{"compound": "initially bare bixbyite In2O3(111), after adsorbing 3.4 HCl per nm²", "system": "1.78 nm² cell", "method": "r2SCAN+rVV10", "remark": "from a provisional projection", "mean ICOHP in the starting surface of the oxygen–indium back bonds that remain intact, surface O subsequently bonded to 1 added H [eV]": -4.18, "average O-In back-bond ICOHP after surface modification (unbroken bonds, surface O with 1 added H) [eV]": -2.76}
{"compound": "initially bare InP(110), after adsorbing 1.4 Cl per nm²", "system": "1.47 nm² cell", "method": "r2SCAN+rVV10", "remark": "from a provisional projection", "mean ICOHP in the starting surface of the phosphorus–indium back bonds that remain intact, surface P subsequently bonded to 1 added Cl [eV]": -4.80, "average P-In back-bond ICOHP after surface modification (unbroken bonds, surface P with 1 added Cl) [eV]": -4.10}